Computed values

crystal & space group & functional & site magnetic moment (max.) [μ_B] & saturation magnetization [T] & magnitude of the spin polarization at the Fermi level [%] & energy change from FM to the most stable non-FM ordering [meV per magnetic atom] \\
\hline
intermetallic Ce$_{3}$Ga$_{2}$ & P4$_{2}$/mnm, no. 136 & PBE & 0.76 & 0.22 & 32 & 9 \\
cobalt rhodium arsenide (CoRhAs) & Pnma, no. 62 & r2SCAN & 0.85 & 0.25 & 48 & 7 \\